DFT results

At the r²SCAN level, the (001) surface of TbCo2Si2 (I4/mmm) (another cut, no spin) shows a surface energy of 1.9 J m⁻².

According to r²SCAN, rhombohedral mercury zirconium nitride (Hg2Zr5N4) (R-3m, #166) has an area-averaged γ of the equilibrium crystal shape (ECS) of 1.14 J m⁻², a percentage area of the main crystallographic form in the equilibrium habit of 40 %, a flatness of the equilibrium crystal shape of 1.76 and a formation energy at a particle size of 5 nm of -1.294 eV atom⁻¹.

At the an independent-particle absorption spectrum (r2SCAN+rVV10, shifted to HSE06's gap) level, hexagonal ScAlCO (P63mc, #186) (gap: HSE06, wavelength: 589, thickness: 500) shows a theoretical blueshift of the optical absorption onset from the electronic band gap of 1.31 eV, a spread in the absorption edge across light polarizations of 0.16 eV, a linear absorption coefficient at a wavelength of 589 nm of 0.00 per μm, a maximum theoretical power conversion efficiency (PCE) of a solar absorber layer 500 nm thick of 0.7 %, a real refractive index (589 nm) of 2.72 and a 589 nm birefringence of 0.295.

According to r²SCAN, wurtzite MgSe (P63mc, #186) has a D_calc of 3.26 g/cm^3, a signed distance to the hull of all other phases (positive above) of -728 meV atom⁻¹ and an atomisation energy per atom of 3.59 eV atom⁻¹. Measurements on MgSe (cubic) find a density of 4.2 g/cm³. Measurements on MgSe (phase not stated) find a cohesive energy of 662 kJ/mol (heats of formation).

At the r²SCAN level, Y2MgGe2 (P4/mbm) shows a mean atomic volume of 22 A^3/atom.

At the r²SCAN level, tetragonal barium thorium scandium silicide (BaThSc2Si2) (P4/nmm, #129) shows an E_form of -0.6 eV atom⁻¹.

At the r2SCAN level, the cation-first GaIn3As4/Ga2AsSb interface with Ga2AsSb under +0.5% strain (remark: positive if it keeps its carrier in the second material) shows a valence band offset (VBO) of 0.371 eV and a CBM offset of -0.272 eV.

At the GGA-PBEsol level, a layer of Ga3InP4 1.4 micrometers thick with 3 × 10¹⁶ dopants per cubic centimeter shows an energy of formation from the binary constituents of 21.0 meV atom⁻¹.